We ran ωB97M-V//PBE0-D3(BJ) on the gas-phase reaction [Mg(vinyl)2]2 → 2 Mg(vinyl)2 (remark: not checked against measurements) and found that its dissociation enthalpy at 298 K is 138.9 kJ/mol, its Gibbs energy of reaction at 298 K and 1 bar is 80 kJ/mol, its Gibbs energy of reaction at 500 K and 1 bar is 39 kJ/mol and its Gibbs energy of reaction at 700 K and 1 bar is -1 kJ/mol. When a C atom (bonded to H and 2 C) of gaseous hexafluoroacetylacetone (enol) (Hhfac) (free molecule) is calculated with PBEsol ΔSCF on r2SCAN+rVV10 geometries, the core-level C 1s binding energy (from the vacuum level, calibrated to one measured line) is 291.81 eV and the core-level C 1s binding-energy shift (relative to C bonded to 4 H in gaseous CH4) is 0.97 eV. We ran r2SCAN+rVV10 on SiMe3(OH) adsorbed on bare Mo(110) (molecularly adsorbed at 0.89 per nm²) and found that its shortest bond from adsorbate O to surface Mo is 2.23 Å, its largest change in Si-O bond length on adsorption is 0.052 Å, its largest change in Si-C bond length on adsorption is -0.014 Å and its largest change in O-H bond length on adsorption is 0.011 Å. We ran PBE0-D3(BJ) on the gas-phase reaction SiH3(NEt2) + NH3 → SiH2(NH2)(NEt2) + H2 and found that its reaction enthalpy at 298 K is -50.8 kJ/mol and its reaction entropy at 298 K and 1 bar is -34 J/(mol K). We ran transition-state theory on rev-vdW-DF2//r2SCAN+rVV10 on the reaction C2H5O* → C2H4 + OH* at a full inhibitor layer of ethanol (bound by EtOH + OH* → C2H5O* + H2O; 5.6 per nm²) on Cu2O(100) with 5.6 bridging OH per nm² (a model of copper's native oxide) (1.43 nm² cell) (remark: r2SCAN+rVV10 missed its lab check on layers' densities and losses) and found that its Arrhenius activation energy of the forward reaction (250 °C) is 2.29 eV, its log10 of the rate constant of the forward reaction in s⁻¹ (250 °C) is -8.5 and its log10 of the reverse rate constant in s⁻¹ (250 °C) is -5.2. When an N atom (in C6H19N3Si; bonded to 2 C and Si) of reacted SiH(NMe2)3 (rearranged) on Ir(111), with a quarter layer of O in fcc hollows (2×2) (coverage 0.98 per nm²) is calculated with r2SCAN on r2SCAN+rVV10 geometries (remark: other products may be lower), the Bader charge of N (ground state) is -1.58 e. When Se on As's site in zinc-blende GaAs (F-43m) is calculated with r2SCAN with HSE06 band edges + a hydrogenic model with r2SCAN's band mass (remark: spin-orbit coupling matters here, and is left out; this method missed its lab check), the transition level above valence band (+1/0) is 1.35 eV and the transition level below conduction band (+1/0) is 0.01 eV. Experimentally, GaAs (F-43m) has a defect level below the conduction band of 5.89 meV (for Se, donor, As site). Experimentally, GaAs (zincblende, F-43m) has a defect level below the conduction band of 0.0059 eV (for Se, donor). When an interstitial Ti atom in Si (in the lowest-lying minimum on its diffusion path) is calculated with r²SCAN (remark: this method missed its lab check), the relaxation volume (charge +1, Fermi level at the valence band top) is 8.7 Å³ and the relaxation volume (charge +1, Fermi level at the conduction band bottom) is 5.9 Å³. We ran r2SCAN ΔSCF on r2SCAN+rVV10 geometries on a surface Co atom (bonded to 7 Si, and to S of the adsorbate; 0.3 Å below the adsorbate-free surface's top heavy atom) beside intact adsorbed MeSH on Si-terminated bare CoSi2(111) surface (outermost trilayer Si-Co-Si) (0.91 nm⁻² coverage) (remark: its lab check passed, but had no case like this; its calibration, in a metal, may not carry over) and found that its core-level Co 2p3/2 binding energy (from the Fermi level, calibrated to one measured line) is 778.40 eV. We ran r²SCAN on an O atom (neighbours Zn at 2.02 Å (which has 4 O), Zn at 2.03 Å (4 O), Zn at 2.10 Å (4 O), Zn at 2.14 Å (4 O), Zn at 2.29 Å (5 O); H at 2.13 Å; 2.13 Å from the defect) at interstitial H (charge 0; as H on metal; nearest metals Zn at 1.7 Å, Zn at 2.0 Å, Zn at 2.0 Å, Zn at 2.7 Å and Zn at 3.1 Å) in amorphous In-Zn oxide (In:Zn = 1:3) (remark: a learned potential made the glass; the structure isn't a minimum in HSE06; this form is never the stable one in HSE06) and found that its isotropic ¹⁷O hyperfine coupling is -43.0 MHz, its principal ¹⁷O hyperfine value (smallest in size) is -15.0 MHz, its principal ¹⁷O hyperfine value (middle in size) is -15.0 MHz and its principal ¹⁷O hyperfine value (largest in size) is -99.0 MHz. We ran r²SCAN on an N dangling bond (backed by two Si) with added H near the interface of SiO2 on Si3N4 (z = 4.4 Å into amorphous Si3N4, with z = 0 at interface 1) (remark: one site in one model; shallow levels aren't counted; a lower structure may be missing) and found that its stable charge across the gap of amorphous Si3N4 is 0.00 e. We ran r²SCAN on a Ga atom (bonded to 4 O at 1.80 to 1.90 Å) in amorphous In-Ga oxide (In:Ga = 1:1) (defect-free, quenched sample 4) (remark: such values missed their lab check; a learned potential made the glass) and found that its quadrupole coupling C_Q of ⁷¹Ga is 22.6 MHz and its field-gradient asymmetry η is 0.18. We ran r²SCAN on an O atom (bonded to 2 In and 1 Ga at 1.80 to 2.09 Å) in amorphous indium gallium oxide with an atomic In:Ga ratio of 1:2 (defect-free, melt-quenched sample 2) (remark: such values missed their lab check; a learned potential made the glass; the sign means little, as η is near 1) and found that its quadrupole coupling C_Q of ¹⁷O is -4.53 MHz and its field-gradient asymmetry η is 0.93. When a Zn atom (with a share of the trapped electrons; neighbours O at 1.89 and 1.95 Å; nearest metal Ga at 2.34 Å; 2.74 Å from the defect) at interstitial H (charge -1; as a hydroxyl; nearest metals Ga at 2.4 Å, Zn at 2.5 Å, Ga at 2.5 Å, Zn at 2.7 Å and Zn at 2.8 Å) in a-InGaZnO4 obtained at a quenching rate of 3 K ps⁻¹ is calculated with r2SCAN ΔSCF (remark: not checked against measurements; a learned potential made the glass; it may ionize in a larger cell; metals trap two of the electrons, and in HSE06 such forms are almost never as stable as charge +1; includes a lasting rearrangement of the glass; without the cell's charged background, about 0.2 eV higher per unit of positive charge), the core-level Zn 2p binding-energy shift (relative to its element's mean in the defect-free film) is -0.18 eV. When AlMe3 adsorbed on GaN(10-10), with one NH2 on each top Ga and one H on each top N (molecularly adsorbed at 1.01 per nm²) is calculated with r2SCAN+rVV10 (remark: not checked against measurements; counts from the monomer, though the vapour can be largely dimers), the adsorption energy (negative if bound) is -1.58 eV. When the (01-12) surface of Be (P63/mmc) (15.8 Å slab, relaxed in the 1×1 cell, cut between atomic planes 0.44 Å apart, for the outermost Be atom) is calculated with r²SCAN, the outward displacement from the bulk site is -0.07 Å, the lateral displacement from the bulk site is 0.05 Å and the shortest Be-Be distance is 2.129 Å. We ran LAK on r2SCAN geometries on an O atom (bonded to 1 In, 2 Ga and 1 Zn; 3.19 Å from the defect) at an O vacancy holding one H (charge +1; as H on metal; the missing O was bonded to 1 Ga and 3 Zn; nearest metals Zn at 1.7 Å, Zn at 1.9 Å, Zn at 2.1 Å, Ga at 2.7 Å and In at 3.5 Å) in amorphous In-Ga-Zn oxide (In:Ga:Zn = 1:2:1) (remark: such values missed their lab check; a learned potential made the glass) and found that its quadrupole coupling C_Q of ¹⁷O is 1.42 MHz. When C at the O position in monoclinic HfO2 (threefold-coordinated O site, -2 charge state) is calculated with HSE, the distance from C to O (the nearest O) is 2.65 Å, the stretching force constant between C and O (the nearest O) is 5.0 eV/Å², the distance from C to O (the 2nd nearest O) is 2.68 Å and the stretching force constant between C and O (the 2nd nearest O) is 5.2 eV/Å². When SF4⁻ formation by electron attachment to gas-phase SOF4 with loss of a neutral oxygen atom is calculated with B2GP-PLYP-D3(BJ)//ωB97X-D3(BJ) (remark: not checked against measurements), the thermochemical threshold energy at 0 K is 1.90 eV. When the gas-phase reaction AlBr3(NCMe) → AlBr3 + MeCN (NCMe: acetonitrile) is calculated with r2SCAN-D4//PBE0-D3(BJ) (remark: this method missed its lab check), the bond dissociation enthalpy at 298 K is 116.8 kJ/mol. When Sn on In's site with added H near the interface of amorphous Al2O3 on bixbyite In2O3(001) (0.9 Å into the bixbyite In2O3 from interface 1) is calculated with HSE (remark: one site in one model), the net spin moment (charge state 0) is 0.00 μB. We ran r2SCAN+rVV10 on the (21-30)-plane 180° domain wall of wz-BN (IDB* with kinks 2.5 u.c. apart, migration step = shift of the existing kinks, +4% biaxial strain ⊥ c) (remark: this method missed its lab check) and found that its expansion across the wall is 4 pm. We ran optB88-vdW//r2SCAN+rVV10 on MoOCl4 adsorbed on bare Cu(100) (1.01 nm² cell) (remark: not checked against measurements; a structure isn't fully relaxed) and found that its molecular adsorption energy (negative if bound) is -2.90 eV. We ran HISS on a substitutional Au atom in Ge (total spin moment of 1 μB in the 0 charge state and 0 μB in the -1 charge state) (remark: the spin is unsure) and found that its mass-weighted displacement ΔQ between the charge states (0/-1) is 2.49 amu^½ Å and its largest displacement of an atom between the charge states (0/-1) is 0.09 Å.